First-principles data

Formula  Space group  System  Theory  Result
Zn6PtO8  C2/m  (100) surface  DFT (r2SCAN)  surface energy γ 0.8 J/m2
O7Sc2Ti2  Fd-3m  -  DFT (r2SCAN)  B_0 211 GPa